Computed values

Calculations on the (100) surface of In4AlPSb4 (space group Imm2) (4.4 Å film) with HISS (remark: doubtful: this k-mesh is coarse for a metal) yield an ionization energy of 5.59 eV.
With DFT (LDA), we obtain for monoclinic Ge3Ni2O8 (100) (space group #12) (slab thickness = 9.4 Å) an ionization energy of 5.57 eV.
Calculations on orthorhombic Pb5Se3Te2 (010) (space group #71) (slab thickness = 9.4 Å) with HISS+SOC yield an ionization energy of 4.80 eV.
With DFT-r2SCAN, we obtain for tetragonal Ag2BeSnTe4 (100) (space group #121) (slab thickness = 9.1 Å) an ionization energy of 4.98 eV.
Calculations on orthorhombic Cd2O4Si (001) (space group #70) (slab thickness = 11.8 Å) with MS-B86bl yield an ionization energy of 6.57 eV.
With DFT-r2SCAN, we obtain for monoclinic Br6K2Os (110) (space group #12) (slab thickness = 5.9 Å) an ionization energy of 5.47 eV.
With r²SCAN+D3(BJ)-ATM, we obtain for a neutral Se vacancy (site 3 of 3) in a sheet of In3GaSe3S (32-atom cell) (remark: doubtful) an ionization energy of 5.78 eV.
With rVV10, we obtain for a sheet of ZrSn4S10 (space group C2/m) (2 layers) an ionization energy of 6.77 eV.
Calculations on the neutral point defect Te_{Se} (site 2 of 4) in a sheet of Hf2PtSe4Te2 (supercell of 27 atoms) with mTASK (remark: doubtful) yield an ionization energy of 4.85 eV.
With DFT-r2SCAN, we obtain for orthorhombic Al2AsP (100) (space group #31) (slab thickness = 5.9 Å) an ionization energy of 5.87 eV.
Calculations on the neutral point defect Te_{S} in a sheet of Ga3In3STe5 (supercell of 60 atoms) with DFT-r2SCAN (remark: doubtful) yield an ionization energy of 5.37 eV.
Calculations on orthorhombic NiYb (010) (space group #62) (slab thickness = 5.8 Å) with HISS+SOC yield an ionization energy of 3.20 eV.